* Ba2WS4Cl2 (space group C2), (201) surface: HSE06, with the vacuum from r²SCAN+rVV10 IP (HSE06, most stable facet) 6.38 eV, depth of the HSE06 conduction band minimum below the vacuum level 3.94 eV
* AuKTe(11-20) surface (space group P6₃/mmc): r²SCAN+rVV10 E_surf 0.40 J m⁻²
* Na–S in GaN: VASP (PBE+U) energy of the defect level above the VB edge 1.308 eV, log₁₀ of the hole capture coefficient Cp -9.96 cm³/s, DLTS peak temp. 652 K, rate coefficient for radiative electron capture 0.149 10⁻¹³ cm³/s
* NaTaO3 (space group R3c): r2SCAN EST(h⁺) 0.62 eV, single-particle level of the hole polaron measured from the VBM 1.86 eV
* Y₂SbTe (space group P4/mmm): r2SCAN formation energy per atom -1.51 eV per atom
* GaP, doped with 10^19.45 cm⁻³ Zn, grown at 845 °C with anion share 0.5 and 10^0 bar of hydrogen, annealed at 550 °C: our DFT code (r²SCAN) common logarithm of the number of holes per cubic centimeter 19.45, acceptor ionization energy EA 0.0431 eV, supersaturation (μ − μ_sat) -0.301 eV
* FeOCl (space group P-3m1): r²SCAN+rVV10 highest magnetic moment on any atom 3.63 μ_B, spontaneous magnetization 0.00 T, E(lowest non-FM order) − E(FM) -198.8 meV per magnetic atom
* Si: the Si(001) surface with 1 Cl and 2 Ge added, structure 6a16a7: our DFT code (PBEsol) energy change from the start -1.09 eV